Calculated properties

r2SCAN+rVV10 predicts that a surface O atom (bonded to 2 Ti, and to Si of the adsorbate; level with the adsorbate-free surface's top heavy atom; one of 2 alike) beside the adsorbed product of the step SiH3* → SiH2* + H* (earlier: SiH3(NiPr2) dissociates at its bond to NiPr2) on bare anatase TiO2(101) (coverage 0.86 per nm²) (remark: the product may have lower forms) has a minimum O–Ti bond length of 1.98 Å, a largest bonded O–Ti distance of 2.14 Å and an O(surface)-Si(adsorbate) bond distance of 1.64 Å.
r2SCAN+rVV10 gives a single W adatom at a B step (with a triangular microfacet) of Re(0001) (remark: this method missed its lab check on metal adatoms) an adsorption energy at the step foot, relative to the free atom (negative = bound) of -7.439 eV.
HSE06 ΔSCF predicts that an O atom (bonded to 1 H at 0.96 Å and 2 Al at 1.80 to 1.88 Å; bonded to the added H; 3.0 Å into the amorphous Al2O3 from the interface) at an O vacancy with added 2 H (charge +4; 2.4 Å into the amorphous Al2O3 from the interface) in a stack of amorphous Al2O3 on amorphous SiO2 (remark: atoms' shifts narrowly missed their lab check; one small model of the interface; includes a wider rearrangement of the stack; an unsure alignment; atoms move off their sites; the passivant doesn't stay bonded at the defect) has a XPS binding-energy shift of O 1s from the same atom's defect-free value of 3.82 eV.
r2SCAN molecular dynamics gives the recoil ejection of Br from the surface of initially bare amorphous HfO2, then with 7.5 HBr per nm² added (kick along the outward normal to the Br atom, which has no covalent bonds to the surface and lies 2.23 Å below the highest atom, 1.19 nm² cell at 0 K, one trajectory after a recoil of 5.44 eV) (remark: a learned potential made the glass) a rise in potential energy 14.8 fs into the simulation of 0.31 eV, a rise in potential energy 29.8 fs into the simulation of 0.87 eV, a rise in potential energy 44.8 fs into the simulation of 1.45 eV, a rise in potential energy 61.3 fs into the simulation of 1.99 eV, a rise in potential energy 79.3 fs into the simulation of 2.48 eV and a rise in potential energy 98.8 fs into the simulation of 2.87 eV.
HSE06 on r2SCAN geometries gives an O atom (bonded to 1 Ga and 3 Zn; 2.59 Å from the defect) at an O vacancy (charge +2; the missing O was bonded to 1 Ga and 2 Zn; nearest metals Zn at 2.0 Å, Zn at 2.7 Å, Ga at 2.7 Å, Zn at 2.8 Å and Zn at 3.0 Å) in amorphous oxide of Ga and Zn in the atomic ratio 1:5 (remark: such values missed their lab check; a learned potential made the glass; includes a lasting rearrangement of the glass) a ¹⁷O quadrupole coupling constant (C_Q) of 3.35 MHz.
optB88-vdW//rev-vdW-DF2 predicts that the reaction RuCl4(g) + 2 [Al(CH3)2Cl]2(g) → Ru(s) + 4 Al(CH3)Cl2(g) + 4 CH3(g) (remark: this method missed its lab check, putting depositions too far uphill) has a ΔE_elec of reaction of 3.84 eV, a Gibbs free energy change at 200 °C for gaseous reactants and products each at 1 bar of -0.32 eV, a Gibbs free energy change at 300 °C for gaseous reactants and products each at 1 bar of -1.08 eV and a Gibbs free energy change at 400 °C for gaseous reactants and products each at 1 bar of -1.84 eV.
DFT-r2SCAN gives an unsupported nanowire of diameter 1.58 nm with its axis along [110], made of NbP (niobium monophosphide) (space group No. 109) (58 atoms per unit cell, composition Nb29P29) a bond deficit of the ideal cut normalised to the bulk bond count (r_cut = 3.06 Å) of 14 % and a fraction of undercoordinated atoms in the ideal bulk-cut structure of 45 %.
harmonic transition-state theory on RPBE//rev-vdW-DF2 gives the reaction Mo(C6H6)2* + O* → Mo(cyclo[CCHCHCHCHCH])(C6H6)* + OH* on Mo(111) a 200 °C forward rate constant per site at unit coverages, log10(k/s⁻¹) of 4.8, a 300 °C forward rate constant per site at unit coverages, log10(k/s⁻¹) of 6.2 and a 400 °C forward rate constant per site at unit coverages, log10(k/s⁻¹) of 7.2.
PBEsol on HSE06 geometries predicts that Ti substituting for Hf adjacent to N substituting for O in ordered Hf0.5Zr0.5O2 (space group No. 7) (polar orthorhombic phase, Hf and Zr in alternate (001) planes, charge 0, spin 1/2, on the O site with 2 Hf and 1 Zr at a mean 2.11 Å, about C1 symmetry, nucleus: Zr with 6 O at 2.02 to 2.27 Å and 1 N at 2.29 Å, 2.29 Å from the atom with the most spin) (remark: hardly checked against measurements for such a metal; this charge is never the stable one; the isotropic part is numerically unsure by about 3 MHz; the isotropic part lacks core polarization) has an isotropic component of the ⁹¹Zr hyperfine tensor of 5.26 MHz.
RPBE on rescaled r2SCAN geometries predicts that a freestanding 3.12-nm-thick (001)-oriented thin film of WSi2 (tungsten silicide) (space group No. 139) (atomic layers: 24, termination: Si on W (both faces), unrelaxed first interlayer spacing: 1.29 Å, temperature: 300 K, current direction: [110]) (remark: not checked against measurements) has a ballistic conductance normalised to width of 8.29 G₀/nm, a ballistic conductance normalised to cross-sectional area of 0.204 ×10¹⁵ S/m², a per-area ballistic conductance ratio (G/A)/(G/A)_bulk of 1.53 and a relative conductivity σ/σ_bulk (constant-τ approximation, same τ for both) of 1.20.
harmonic transition-state theory on rev-vdW-DF2 gives the reaction Zr(MeCp)* → Zr(cyclo[C(CH2)CHCHCHCH])* + H* on Al-terminated D023-ZrAl3(110) (remark: this method missed its lab check on barriers; the barrier may be too low, as DFT didn't follow the whole path) a 200 °C forward rate constant, log10(k/s⁻¹) of 3.8, a 300 °C forward rate constant, log10(k/s⁻¹) of 5.2, a 400 °C forward rate constant, log10(k/s⁻¹) of 6.3 and a base-10 logarithm of the per-site reverse rate constant in s⁻¹ at 300 °C and unit coverages of 7.3.
harmonic transition-state theory on rev-vdW-DF2 gives the reaction MeCpH* → (MeCp)* + H* on Ir(100) (MeCpH: 1-methylcyclopentadiene) (remark: this method missed its lab check on barriers) a 200 °C forward rate constant, log10(k/s⁻¹) of 11.1, a 300 °C forward rate constant, log10(k/s⁻¹) of 11.6, a 400 °C forward rate constant, log10(k/s⁻¹) of 11.9, a base-10 logarithm of the per-site reverse rate constant in s⁻¹ at 300 °C and unit coverages of 3.6 and a log10 of the reaction probability per incident gas molecule at 300 °C of 0.0.
rev-vdW-DF2 predicts that the band of the symmetric N-H stretch of hydrogen-bonded NH2 bonded to Al and Hf (one mode per cell) at the reacting site after the step N-H* + N-Hf(NH2)3* → (N)2Hf(NH2)2* + NH3 (earlier: HfCl4 binds at N-H and loses Cl as HCl, then NH3 replaces the grafted group's Cl with NH2, releasing HCl (three times)) on NH2/H-terminated AlN(10-10) (one NH2 on each surface Al, one H on each surface N) (slab model with a cell area of 0.9 nm²) (remark: the product may have lower forms) has a harmonic vibrational wavenumber ν̃ of 3181 cm-1.
DFT-r2SCAN gives an O atom (bonded to 1 In, 1 Ga and 1 Zn; 2.80 Å from the defect) at an O vacancy holding one H (charge -1; as H on metal; the missing O was bonded to 1 In, 1 Ga and 1 Zn; nearest metals Ga at 1.5 Å, Zn at 1.7 Å, In at 2.3 Å, Zn at 3.0 Å and Zn at 3.3 Å) in low-density amorphous InGaZnO4 (5.24 g/cm³) (remark: such values missed their lab check; a learned potential made the glass; it may ionize in a larger cell; metals trap two of the electrons, and in HSE06 such forms are almost never as stable as charge +1) a ¹⁷O quadrupole coupling constant (C_Q) of -2.81 MHz and a quadrupolar asymmetry parameter η_Q of 0.54.
r2SCAN+rVV10 predicts that the reaction P=O + H2 → P(H)-OH of one molecule with one P=O bond in phosphorus-doped oxide (PSG) with 1 P per 8 Si (Si32P4O74 cell) (selected typical bond: 1.45 Å, bonds from target P to O: 1.45, 1.57, 1.58 and 1.58 Å, coordination of the double-bond O: 1 P) (remark: not checked against measurements; the glass is a bond-switching model) has an E(pre-reaction complex) − E(empty glass) − E(free molecule) of -0.12 eV.
rev-vdW-DF2 gives cyclo-C(CH2CH3)(SiI2)CHCHCHCH_ads at the Co/Si-terminated CoSi2(110) surface (remark: some starts fell apart, so it may be short-lived) a max. Si-I bond length (adsorbate) of 2.65 Å.
r2SCAN+rVV10 gives the etch step (*Si)3Si• + PF5(g) → (*Si)3SiF + PF4(g) (the dangling bond taking F from PF5) on Si(111) with every top Si atom bearing a single F (in-plane supercell area: 1.15 nm2) (remark: this method missed its lab check on barriers; a structure isn't fully relaxed; semilocal DFT tends to lower or remove radicals' barriers) a transition-state energy vs. reactants at infinite separation of 0.55 eV.
DFT-r2SCAN predicts that Zr substituted at the W position in non-crystalline W2C (averaged over sites) (remark: a learned potential made the glass) has a q_Bader(Zr) of 1.54 e, an atomic volume of Zr from Bader analysis of 12.3 Å^3, an atomic magnetic moment of Zr of 0 Bohr magnetons and a shortest Zr–X distance (X = any atom) of 2.30 Å.
DFT-PBEsol predicts that the band of the bend of OH bonded to La and Si (mixed with the bend of OH bonded to Si; Si-O stretch of OH bonded to Si; one mode per cell) at the reacting site before the step La-O-H* + HfCl4 → La-O-HfCl3* + HCl (earlier: LaCp3 binds at O-H and loses Cp as CpH, then H2O replaces the grafted group's Cp with OH, releasing CpH (twice)) on SiO2(101) (α-cristobalite, 4.9 single silanols/nm²) (slab model with a cell area of 1.6 nm²) (remark: not checked against measurements; other bonds also changed, which the equation doesn't show) has an out-of-plane IR intensity per cell of 19 km/mol.
DFT-r2SCAN gives an O atom (bonded to 2 In and 1 Ga; to 2 In, 1 Ga and 1 Zn without the defect; 1.78 Å from the defect) at interstitial H (charge -1; as a hydroxyl; nearest metals Zn at 2.4 Å, Ga at 2.6 Å, In at 2.7 Å, In at 2.8 Å and Ga at 3.0 Å) in amorphous In-Ga-Zn oxide (In:Ga:Zn = 2:3:1) (remark: not checked against measurements; a learned potential made the glass; it may ionize in a larger cell; metals trap two of the electrons, and in HSE06 such forms are almost never as stable as charge +1; without the cell's charged background, about 0.2 eV higher per unit of positive charge; with the core hole its sign may differ) an initial-state O 1s core-level shift (CLS) from the mean O binding energy in the defect-free film of -0.28 eV and a defect-induced initial-state shift in the O 1s binding energy of the same atom of -0.36 eV.
PBEsol ΔSCF on r2SCAN+rVV10 geometries predicts that a Si atom (in C2H7Si; bonded to H and 2 C, and to N of the surface) of reacted SiHMe3 (split into C2H7Si (on N and Si) and CH3 (on Si)) on β-Si3N4 (0001) surface without adsorbates (coverage 0.67 × 10¹⁴ cm⁻²) (remark: its lab check passed, but had no case like this; the surface is metastable, as it has a lower form; other products may be lower) has an E_B(Si 2p3/2) (adsorbate-free surface E_vac = 0, calibrated to one experimental line) of 107.20 eV and a XPS chemical shift of Si 2p3/2 from the substrate component of 0.47 eV.
RPBE ΔSCF on r2SCAN+rVV10 geometries gives a Ru atom (bonded to 4 C, and to 2 Ru and 2 Al of the surface) of intact adsorbed (benzene)(1,3-cyclohexadiene)ruthenium on pristine RuAl(110) (coverage 1.00 × 10¹⁴ cm⁻²) (remark: its lab check passed, but had no case like this; partly dissociated, with a bond stretched by over 18%; at best metastable, as a reacted form is lower; less sure for a transition metal in a compound) a XPS chemical shift of Ru 3d5/2 from the substrate component of 0.74 eV.
PBEsol on r2SCAN geometries predicts that an extra Rh atom in amorphous Si4O5N2 (Fermi level at mid-gap) (remark: not checked against measurements; a learned potential made the glass; no lower charge was tried) has a minimum-energy charge state q of -1 e.
B2GP-PLYP-D3(BJ)//ωB97X-D3(BJ) gives the gas-phase dissociation Ti(NHtBu)(OMe)3 → Ti(OMe)3 + NHtBu (remark: not checked against measurements) a BDE at 0 K of 3.42 eV.
r2SCAN+rVV10//rev-vdW-DF2 gives the surface reaction SiH3CH3* → SiH2CH3* + H* on CsCl-type RuSi (110), Ru/Si-terminated, carrying 7.2 Cl per nm² beforehand (periodic surface cell of 0.97 square nanometres) (remark: not checked against measurements; the layer rearranges into a higher form than its reference, and a lower one may exist; the surface itself rearranges) a ΔE of reaction with adsorbates at infinite separation of -0.03 eV.
HSE06 on r2SCAN geometries predicts that an In atom (bonded to 6 O at 2.07 to 2.39 Å) in amorphous 1:1:2 indium-gallium-zinc oxide (no defects, quench #7) (remark: such values missed their lab check, which had only other elements; a learned potential made the glass) has a C_Q(¹¹⁵In) of -295 MHz.
PBEsol on HSE06 geometries predicts that N substituting for O adjacent to N substituting for O in hexagonal lanthanum sesquioxide (charge +1, spin 1/2, on the O site with 6 La at a mean 2.73 Å and the O site with 4 La at a mean 2.39 Å, about Cs symmetry, nucleus: La with 6 O at 2.33 to 2.86 Å and 2 N at 2.50 to 2.94 Å, 2.94 Å from the atom with the most spin) (remark: this charge is never the stable one; the isotropic part lacks core polarization) has an isotropic HFCC for lanthanum-139 of 25.4 MHz and a lanthanum-139 axial hyperfine parameter b (with A∥ = a + 2b) of 15.1 MHz.
r2SCAN+rVV10 predicts that polar orthorhombic Hf0.75Zr0.25O2 (space group 29) with cation-site Ca at 6.25% and compensating O vacancies on 3.12% of the O sublattice (0 GPa, Hf23Zr7Ca2O62 quasirandom supercell, single configuration, single domain, 1-axis on the long axis, 3-axis on the polarization vector as defined from cubic fluorite) (remark: not checked against measurements) has an elastic tensor component C44 of 87 GPa, an elastic tensor component C55 of 80 GPa and an elastic tensor component C66 of 112 GPa.
optB88-vdW//rev-vdW-DF2 gives SiCl4* → SiCl3* + Cl* on Si-terminated C54-TiSi2(111) with preadsorbed CH3 at 8.8 nm⁻² (periodic surface cell of 1.36 square nanometres) (remark: the same calculation in rev-vdW-DF2 missed its lab check on clean surfaces' barriers; the surface itself rearranges; may include a further rebuilding of the surface; the barrier may be too low, as DFT didn't follow the whole path) an activation barrier relative to the adsorbed reactant of 1.64 eV and a transition-state energy referenced to the vapour-phase reactant of 1.15 eV.
LDA on rescaled PBEsol geometries gives the step edge parallel to [1-210] (vicinal tilt toward (10-10)) between (10-11) terraces of Co (cobalt metal) (space group No. 194) (vicinal surface: (20-21), unreconstructed, step height: one layer, terrace width: 8.0 Å, terrace termination: short d_12, edge termination: lowest PBEsol energy, min. CN: 8 (Co)) (remark: such dipoles came out smaller than the few measured ones) a step dipole per period along the edge (positive values lower the work function) of 0.037 D.
DFT-r2SCAN gives an O atom (bonded to 3 In and 1 Ga at 1.85 to 2.59 Å) in amorphous In-Ga-Zn oxide (In:Ga:Zn = 3:1:1) (defect-free, quenched sample 8) (remark: such values missed their lab check; a learned potential made the glass) a ¹⁷O quadrupole coupling constant (C_Q) of 3.22 MHz and a quadrupolar asymmetry parameter η_Q of 0.25.
DFT-HSE06 predicts that a H interstitial adjacent to Sn substituting for Ga in hexagonal gallium mononitride (charge +1, spin 1/2, about Cs symmetry, nucleus: Sn with 3 N at 2.07 to 2.08 Å, part of the defect and with the most spin) (remark: this charge is never the stable one; the isotropic part lacks core polarization) has a principal ¹¹⁹Sn hyperfine coupling constant of smallest magnitude of -10665 MHz, an intermediate-magnitude principal value of the ¹¹⁹Sn hyperfine tensor of -10676 MHz and a principal ¹¹⁹Sn hyperfine coupling constant of largest magnitude of -11570 MHz.